Computed values

Formula  Symmetry  System  Theory  Result
A15 Cr3Ge  -  palladium incorporated on the germanium sublattice (Pd(Ge)), 25% Pd-doped  PBEsol+DMFT  maximum long-time d-shell magnetic moment in the paramagnetic phase 0.203 Bohr magnetons; max. instantaneous d moment 1.993 Bohr magnetons
CsVS3  -  slab cut parallel to the (100) plane, thickness ≈ 10 Å, indices referred to the ordered cell  PBEsol+DMFT  maximum long-time d-shell magnetic moment in the paramagnetic phase 0.973 Bohr magnetons; max. instantaneous d moment 1.942 Bohr magnetons
LaVO4  P21/c  Lu substituting for La, 1 in 4  PBEsol+DMFT  maximum long-time d-shell magnetic moment in the paramagnetic phase 0.042 Bohr magnetons; max. instantaneous d moment 1.477 Bohr magnetons
Ti2Co  -  slab cut parallel to the (001) plane, approximately 10 Å thick, {100} in cubic notation, with niobium replacing the outermost titanium  PBEsol+DMFT  maximum long-time d-shell magnetic moment in the paramagnetic phase 0.576 Bohr magnetons; max. instantaneous d moment 1.830 Bohr magnetons; quasiparticle mass enhancement 1.546
MgMn6Sn6  #191  silicon incorporated on the tin sublattice (Si(Sn)) (site 1 of 3), 16.7% Si-doped  PBEsol+DMFT  maximum long-time d-shell magnetic moment in the paramagnetic phase 2.221 Bohr magnetons; max. instantaneous d moment 2.771 Bohr magnetons
tau-manganese aluminum  -  tungsten incorporated on the manganese sublattice (W(Mn)), 1 in every 16 substituted  PBEsol+DMFT  maximum long-time d-shell magnetic moment in the paramagnetic phase 2.803 Bohr magnetons; max. instantaneous d moment 3.121 Bohr magnetons
CaNi4Sb2  #140  (100) surface, thickness t = 7.6 Å  PBEsol+DMFT  maximum long-time d-shell magnetic moment in the paramagnetic phase 0.220 Bohr magnetons; max. instantaneous d moment 0.970 Bohr magnetons; quasiparticle mass enhancement 1.651
ScMnAsO  #129  neutral manganese vacancy (V(Mn)), simulation box of 32 atoms  PBEsol+DMFT  maximum long-time d-shell magnetic moment in the paramagnetic phase 3.332 Bohr magnetons; max. instantaneous d moment 3.542 Bohr magnetons